DFT results

[r²SCAN] YbIn2 [P63/mmc, #194]: Drude plasma energy ħΩ_p = 2.42 eV, RMS Fermi velocity = 4.51 ×10⁵ m/s, λ × ρ_0 = 40.2 ×10⁻¹⁶ Ω m², ħω_p,min = 1.74 eV, maximum plasma frequency = 2.70 eV, ρλ product along the best axis = 33.4 ×10⁻¹⁶ Ω m²
[r2SCAN+rVV10 shifted to the HSE06 gap] BaPbMnS3 [Cmcm, #63]: zero-frequency electronic refractive index = 2.54, high-frequency dielectric constant = 6.44, refractive index n (λ = 589 nm) = 2.75, Δn(λ → ∞) = 0.135, birefringence at 589 nm = 0.247, direct absorption onset at α = 1 μm⁻¹ = 2.43 eV
[r²SCAN] TiCr2Ni9 [P4/mmm, #123]: ρλ figure of merit along the worst transport axis = 27.3 ×10⁻¹⁶ Ω m², degree of spin polarization of the current = 17 %
[r²SCAN] Rh5Pt6Zn [Immm, #71]: nearest-neighbour spacing d(Rh–Rh) = 2.71 Å, closest Pt–Zn contact distance = 2.72 Å, closest Rh–Pt contact distance = 2.72 Å
[r²SCAN] NbPd5Al [P4/mmm, #123]: d ln μ/d ln V of the magnetic moment μ = 4.56, bulk modulus B = 177 GPa
[r²SCAN] CrCoNi [Imm2, #44]: ρλ figure of merit along the worst transport axis = 18.7 ×10⁻¹⁶ Ω m²
[r2SCAN+rVV10] C4H10Cu2I2N2 [C2/c, #15]: elastic stiffness C11 = 20.5 GPa, elastic stiffness C12 = 15.3 GPa, elastic stiffness C13 = 6.8 GPa, elastic stiffness C22 = 45.3 GPa, elastic stiffness C23 = 16.4 GPa, elastic stiffness C33 = 32.7 GPa
[r²SCAN] YAg4Ga2 [Cmmm, #65]: atomic volume = 18.9 Å^3/atom